Calculated properties

compound; space group; system; theory; result
YPd2Ge; Pnma; (100) surface; r2SCAN; surface formation energy 1.44 J/m2
cubic LaTiO3; Pm-3m; -; r2SCAN+rVV10; "modulus of rigidity (G) 73 GPa; modulus of elasticity in tension 196 GPa"
Nb₂MnCo₃; P6₃/mmc; -; r2SCAN; "largest local moment 2.79 μ_B; volume magnetization μ_0M 0.00 T; modulus of the electron spin polarization P(E_F) 0.00 %; energy gain of the FM state over the most stable alternative spin configuration -31 meV per magnetic atom"
cadmium orthovanadate; Pmc2₁; -; HSE06; "calculated direct band gap 4.40 eV; calculated fundamental gap including spin–orbit effects 4.28 eV"